formula	case	theory	remark	result
amorphous SiO₂ with 4.1 OH per 100 Å² of surface	reaction O-H* + Hf(NMe2)4 → O-Hf(NMe2)3* + HNMe2 (Hf(NMe2)4 = tetrakis(dimethylamido)hafnium) at a full inhibitor layer of butylphosphonic acid (bound by BuPO3H2 + OH* → PC4H10O3* + H2O; 3.4 per nm²), surface cell area 1.45 nm², p = 10 Pa	transition-state theory on r²SCAN+rVV10	not checked against measurements; from a constrained structure, not a true saddle; one patch of a glass that a learned potential made; the final products' energy is unknown; the slab has a lower form; with estimated vibrations	log10 of the net rate per site in s⁻¹, ignoring competing reactions (150 °C) -52.3; log10 of the net rate per site in s⁻¹, ignoring competing reactions (250 °C) -43.3; log10 of the net rate per site in s⁻¹, ignoring competing reactions (350 °C) -37.2
amorphous Al₂O₃ with 7.2 OH per 100 Å² of surface	reaction CH3S* + H* → MeSH at a full inhibitor layer of methanethiol (bound by MeSH + OH* → CH3S* + H2O; 4.5 per nm²), 1.11 nm² surface unit cell	transition-state theory on rev-vdW-DF2//r²SCAN+rVV10	r2SCAN+rVV10 missed its lab check on layers' densities and losses; an unconfirmed saddle; one patch of a glass that a learned potential made; the slab has a lower form; with estimated vibrations	log10 of the net rate per site in s⁻¹, ignoring competing reactions (150 °C) -3.2; log10 of the net rate per site in s⁻¹, ignoring competing reactions (250 °C) 0.7; log10 of the net rate per site in s⁻¹, ignoring competing reactions (350 °C) 3.3; log10 of the net rate per site in s⁻¹, ignoring competing reactions (450 °C) 5.1
bare Ru(0001)	reaction [S]* + Hf(NMe2)4 → NMe2* + [S]Hf(NMe2)3* (Hf(NMe2)4 = tetrakis(dimethylamido)hafnium) at a full inhibitor layer of benzenethiol (bound by PhSH → C6H5* + S* + ½ H2; 1.9 per nm²), 1.57 nm² cell, gas at 10 Pa	transition-state theory on optB88-vdW//r²SCAN+rVV10	not checked against measurements; from a constrained structure, not a true saddle; the product can fall back, so it assumes a further step that takes 1 s; with estimated vibrations	log10 of the net rate per site in s⁻¹, ignoring competing reactions (150 °C) -23.3; log10 of the net rate per site in s⁻¹, ignoring competing reactions (250 °C) -22.7; log10 of the net rate per site in s⁻¹, ignoring competing reactions (350 °C) -22.2
clean (110) surface of tungsten	reaction HfCp(NMe2)3 → Hf(C5H5)(NMe2)2* + NMe2* (HfCp(NMe2)3 = (cyclopentadienyl)tris(dimethylamido)hafnium) at a full inhibitor layer of iodoethane (bound by EtI → C2H4* + I* + ½ H2; 2.7 per nm²), surface cell area 1.48 nm², p = 10 Pa	transition-state theory on rev-vdW-DF2//r²SCAN+rVV10	not checked against measurements; the inhibitors move aside, over an unknown barrier; with estimated vibrations	log10 of the net rate per site in s⁻¹, ignoring competing reactions (150 °C) -25.7; log10 of the net rate per site in s⁻¹, ignoring competing reactions (250 °C) -22.1; log10 of the net rate per site in s⁻¹, ignoring competing reactions (350 °C) -19.7